barium antimonate (BaSb2O6) in P-31m, no. 162
functional: Meep, on r2SCAN with the gap of HSE06
efficiency of a flat lens's zone at 532 nm: 17 %

CaZn7O8 in P3m1
functional: Meep, on r2SCAN with the gap of HSE06
efficiency of a flat lens's zone at 532 nm: 26.6 %

ordered inverse spinel zinc orthotitanate
functional: Meep, on r2SCAN+rVV10 with the gap of HSE06
efficiency of a flat lens's zone at 532 nm: 36.5 %

Ge2 Li1 N3 in Cmc2_1, no. 36
functional: Meep, on r2SCAN with the gap of HSE06
efficiency of a flat lens's zone at 532 nm: 36.6 %

KScMo2O8 in P-3m1
functional: Meep, on r2SCAN with the gap of HSE06
efficiency of a flat lens's zone at 532 nm: 20.8 %

sodium trititanate (Na2Ti3O7) in P2_1/m, no. 11
functional: Meep, on r2SCAN with the gap of HSE06
efficiency of a flat lens's zone at 532 nm: 30.3 %

tetragonal calcium titanate
functional: Meep, on r2SCAN with the gap of HSE06
efficiency of a flat lens's zone at 532 nm: 47.3 %

sulvanite-type Cu3NbTe4
functional: Meep, on r2SCAN with the gap of HSE06
efficiency of a flat lens's zone at 532 nm: 19.4 %

Li3AlMo2O6(AsO4)2 in P-1
functional: Meep, on r2SCAN with the gap of HSE06
efficiency of a flat lens's zone at 532 nm: 27 %